Calculated properties

the aqueous cleavage of the Si-O bond of SiF3-OPO(OH)2 (a cluster model of phosphosilicate glass) by F⁻ (extra explicit waters: 3, etchant: 1 M, mechanism: associative) was studied in ωB97M-V/C-PCM//B3LYP-D4 (remark: this method missed its lab check), where its Gibbs energy of the fourth transition state relative to the separated reactants (Si-O breaks and 2 H transfers, 25 °C) equals -61.5 kJ/mol and its Gibbs energy of the product complex relative to the separated reactants (25 °C) equals -85.9 kJ/mol.
Within r2SCAN on r2SCAN+rVV10 geometries, a surface Ru atom (bonded to H and 9 Ru, and to C of the adsorbate; 1.2 Å below the adsorbate-free surface's top heavy atom) beside intact adsorbed Ru(EtCp)2 on Ru(0001) with one hcp-bound O atom per four top-layer Ru atoms (2×2 periodicity) (coverage 0.99 × 10¹⁴ cm⁻²) is found to have a Bader charge of Ru (ground state) of 0.06 e and a Bader charge of Ru (with the core hole, counting its charge) of -0.23 e.
the gas-phase dissociative ionization e⁻ + SiBr(NMe2)3 → Si(NMe2)3 + Br⁺ + 2 e⁻ was studied in PBE0-D3(BJ)//ωB97X-D3(BJ) (remark: not checked against measurements), where its thermochemical threshold energy at 0 K equals 16.05 eV.
The reaction O-H* + HfCl4 → O-HfCl3* + HCl at a full inhibitor layer of (dimethylamino)trimethylsilane (bound by SiMe3(NMe2) + H* → SiC3H9* + C2H7N; 2.8 per nm²) on Cu2O(100) with 5.6×10¹⁴ cm⁻² bridging OH (copper native oxide model) (surface cell area 1.43 nm²) was studied in rev-vdW-DF2//r2SCAN+rVV10 (remark: not checked against measurements; the separated products may be too high), where its reaction energy (from the separated reactants to the separated products) equals 1.79 eV.